First-principles data

Task: estimate the r²SCAN result for a pair of substitutional Al and P atoms on the Mo sublattice of molybdenum (Mo) (Im-3m, no. 229) (108-site supercell, 2.90 Å apart, on lattice sites 2.73 Å apart, sharing no host neighbours).
Answer: nearest P–Mo separation 2.59 Å and displacement of P from the ideal lattice site 0.15 Å